Computed values

[PET-OMat-S (machine-learned potential)] tetragonal LaMn4Zn8 [I4/mmm]: elastic stiffness constant C44 = 41.82 GPa, isotropic Poisson ratio (VRH) = -0.032, aggregate compressional wave velocity V_P = 3.318 km s⁻¹, S-wave velocity of the polycrystalline material = 2.383 km s⁻¹, Debye temperature Θ_D from the average sound velocity = 311.1 K